{"formula": "CoCu2Ba2O2S2 (1 0 5)", "sg": "I4/mmm, tetragonal", "case": "top layer a half-occupied layer of O, then Cu, from the bulk band edges", "xc": "r2SCAN", "ionization potential [eV]": 3.6}
{"formula": "CaFe2O4-type La2BaO4 (0 0 1)", "case": "top layer O, then O and Ba, from the bulk band edges", "xc": "HSE06", "ionization potential [eV]": 5.5}
{"formula": "alpha-AlCaF5 (1 1 0)", "case": "top layer F, then F and F, from the bulk band edges", "xc": "r2SCAN", "ionization potential [eV]": 12.8}
{"formula": "CdRb4Br6 (10-11)", "sg": "R-3c, rhombohedral", "case": "top layer Br, then a half-occupied layer of Rb and Rb, from the bulk band edges", "xc": "r²SCAN+rVV10", "ionization potential [eV]": 5.8}
{"formula": "Bi2BaO6 (10-11)", "sg": "P-31m, trigonal", "case": "top layer O, then O and Bi, from the bulk band edges", "xc": "r2SCAN", "ionization potential [eV]": 7.5}
{"formula": "K2In2B2P4O18H2 (0 1 1)", "sg": "P-1, triclinic", "case": "top layer O, then K, from the bulk band edges", "xc": "HSE06", "ionization potential [eV]": 8.2}
{"formula": "CdSe (10-10)", "sg": "P63mc, hexagonal", "case": "top layer a half-occupied layer of Cd2Se2, then CdSe, from the bulk band edges", "xc": "HSE06", "ionization potential [eV]": 6.4, "measured": "CdSe (wurtzite, P63mc): ionisation energy = 6.5 eV"}
{"formula": "Al2MgCaBa2F14 (1 0 0)", "sg": "C2/c, monoclinic", "case": "top layer F, then Ba, from the bulk band edges", "xc": "r2SCAN", "ionization potential [eV]": 7.9}
{"formula": "Mn2SiP4O14 (0 0 1)", "sg": "C2/c, monoclinic", "case": "top layer O, then O and P, from the bulk band edges", "xc": "r²SCAN+U", "ionization potential [eV]": 7.7}
{"formula": "Ge3O4 (0 1 0)", "sg": "Pbam, orthorhombic", "case": "top layer Ge, then O and O, from the bulk band edges", "xc": "HSE06", "ionization potential [eV]": 5.5}
{"formula": "γ0-ZnLi2SiO4 (0 2 1)", "case": "top layer 2 Li, then 2 O, from the bulk band edges", "xc": "HSE06", "ionization potential [eV]": 7.3}
{"formula": "YSO5H (0 1 1)", "sg": "P21/c, monoclinic", "case": "top layer O (out of SO), then O (out of YO), a half-occupied layer of H, Y (out of YO), 2 O, S (out of SO) and 2 O, from the bulk band edges", "xc": "HSE06", "ionization potential [eV]": 8.5}